{"compound": "dimerized Si0.5Ge0.5(100)-(2×1) with all dimer atoms singly capped by fluorine", "system": "etch step (*GeF)(*Si)2SiF + HF(g) → (*GeF)(*Si)SiF2 + *SiH (HF breaking the Si-Si back bond), 1.22 nm² surface cell, reaction at Si breaking its 2.36 Å bond, initial-state bond distances 1.60 Å (F), 2.35 Å (Si), 2.36 Å (Si) and 2.47 Å (Ge)", "method": "transition-state theory on HSE06-D3(BJ)//r²SCAN+rVV10", "remark": "r2SCAN+rVV10 missed its lab check on barriers; one random arrangement of the alloy", "log10 of the rate of passage through the TS in s⁻¹ per free site from the gas-phase reactant at 1 Torr and 25 °C": -17.6, "log10 of the rate of passage through the TS in s⁻¹ per free site from the gas-phase reactant at 1 Torr and 250 °C": -8.7, "log10 of the rate of passage through the TS in s⁻¹ per free site from the gas-phase reactant at 1 Torr and 600 °C": -3.9, "log10 of the rate constant in s⁻¹ for reaction from the adsorbed state at 25 °C": -15.1, "log10 of the rate constant in s⁻¹ for reaction from the adsorbed state at 250 °C": -3.1, "log10 of the rate constant in s⁻¹ for reaction from the adsorbed state at 600 °C": 3.3}